Calculated properties

Compound & System & Functional & Remark & Integrated IR absorption intensity per cell, summed over both in-plane polarisations [km/mol] \\
\hline
hydroxylated α-cristobalite SiO$_{2}$(101) (single silanols, 4.9 OH/nm²) & band of the torsion of OH bonded to Si (one mode per cell) at the reacting site before the step O-Hf(OMe)3* → O-HfH(OMe)2* + H2C=O (earlier: Hf(OMe)4 monomer binds at O-H and loses OMe as MeOH), cell covering 1.6 square nanometres & PBEsol & not checked against measurements; rough, from few k-points & 24 \\